First-principles data

Crystal, Space group, System, Method, Remark, Result, observed
Bi4Te3S3, R3m, -, r2SCAN+rVV10, -, "MFP below which phonons contribute 50% of κ_lat at 300 K (r²SCAN, BTE) 41.6 nm; average lattice thermal conductivity κL at 300 K without isotope scattering (Boltzmann transport equation, r2SCAN) 1.61 W/(m K); r2SCAN BTE 4ph share of heat-carrying phonon scattering at T = 300 K 9.8 %", -
AlAsO4, P2/c, -, r²SCAN, -, enthalpy of formation -2.1 eV atom⁻¹, AlAsO4 (P3121): formation enthalpy -1431.1 kJ/mol (298.15 K)
Ca2ZnAs2, "Cmc21, no. 36", -, r²SCAN, -, volume per atom 24 A^3/atom, -
ordered Zr0.25Ti0.75O2, "I-42d, no. 122", -, HSE06+D3, -, volume per atom 12 A^3/atom, -
(111) TiWB2 surface, "Amm2, no. 38", -, r²SCAN, -, surface energy γ 3.3 J m⁻², -
CaAs2O6, "P-31m, no. 162", temperature: 300, Boltzmann equation in the hybrid HSE06, -, "average κL at 300 K (HSE06, BTE) 17.97 W/(m K); smallest eigenvalue of the HSE06 κl tensor at 300 K 7.52 W/(m K); HSE06 anisotropy ratio (max/min) of the lattice thermal conductivity at 300 K 3.1; mean relative phonon linewidth at 300 K (HSE06) 0.8 %; ratio of coherences' conductivity κC to total lattice thermal conductivity at 300 K (Boltzmann equation, HSE06) 1.81 %", -
NaIn2GaSe3, "Pnnm, no. 58", -, "r2SCAN with independent particles and HSE06's gap, where absorption reaches 1 per μm", "by direct transitions alone, 0.07 eV above the indirect gap", threshold energy hν for an absorption coefficient of 1 per micron 1.44 eV, -
ThMgAsN, P3m1, -, Boltzmann equation in the hybrid HSE06, -, "ratio of coherences' conductivity κC to total lattice thermal conductivity at 300 K (Boltzmann equation, HSE06) 0.65 %; HSE06 anisotropy ratio (max/min) of the lattice thermal conductivity at 300 K 1.5; smallest eigenvalue of the HSE06 κl tensor at 300 K 7.89 W/(m K); mean relative phonon linewidth at 300 K (HSE06) 1.1 %; average κL at 300 K (HSE06, BTE) 10.35 W/(m K)", -
TeSe2, "P-3m1, no. 164", -, r2SCAN+rVV10, -, density 5.76 g/cm3; formation energy with respect to competing phases 12 meV per atom; E_coh 2.64 eV atom⁻¹, -
galena (PbS), Fm-3m, -, r2SCAN+rVV10, -, conduction-band effective mass 0.19 mₑ, "electron mass 0.16 m_e (300 K, n-type, 1-17e17 cm-3, apparent Faraday mass assuming spherical energy surfaces, Faraday rotation)"
Zn2InPS2, "Imm2, no. 44", -, r2SCAN+rVV10, -, volume per atom 21 A^3/atom, -
MgZr4N6, "C2/m, no. 12", -, GGA-PBEsol, -, volume per atom 13 A^3/atom, -
NaAl4W3Re4O27, "Pc, no. 7", -, r²SCAN, -, B0 140 GPa, -
Sr2CuBi, "Fm-3m, no. 225", "temperature: 300, bands: hse06, carriers: electrons, doping: 19", r2SCAN's bands fitted to HSE06's (with spin-orbit coupling), -, Eg of the adopted band structure in HSE06 with spin-orbit interaction 0.22 eV, -
PbCu2O2, C2/c, -, r2SCAN+U, -, density 8.06 g/cm3; formation energy with respect to competing phases 1 meV per atom, -
CsMoBr4, P2/m, -, r²SCAN, -, B0 9 GPa, -
(103) NaGaSb4 surface, "Pnma, no. 62", -, r2SCAN+rVV10, -, surface energy γ 0.6 J m⁻², -
HfSi, F-43m, -, HSEsol, -, high-frequency dielectric constant 18.10; lowest zone-center optical phonon frequency 309 cm-1; highest zone-centre vibrational frequency including the LO shift 361 cm-1, -
(001) CsMoOBr2F3 surface, "C2/m, no. 12", -, r2SCAN+rVV10, -, IP 7.7 eV, -
Sr2AuScO4, "Pbcn, no. 60", -, r²SCAN, -, volume per atom 17 A^3/atom, -
zirconium disilicide, "P42/nmc, no. 137", -, r²SCAN, -, "e-ph-limited resistivity at 300 K, minimised over current direction 16.32 μΩ-cm; ratio of the largest to the smallest principal resistivity 5.24; Ziman resistivity ρe-ph at T = 77 K (r²SCAN) 1.84 μΩ-cm; temperature coefficient of resistivity (TCR) due to electron-phonon scattering at 300 K, calculated with r2SCAN 0.411 % per K; Drude mean free time of electrons at 300 K from the r2SCAN functional 20.5 fs; r2SCAN plasma frequency 3.27 eV", -
HfZrCu, Fmmm, -, r²SCAN, -, enthalpy of formation -0.1 eV atom⁻¹, -
Sr3CaB8O16, P2, -, r²SCAN, -, high-frequency dielectric constant 2.66; lowest zone-center optical phonon frequency 56 cm-1; highest zone-centre vibrational frequency including the LO shift 1598 cm-1, -
KSbSe2, "Cc, no. 9", -, r2SCAN+rVV10, -, theoretical band gap 1.6 eV, -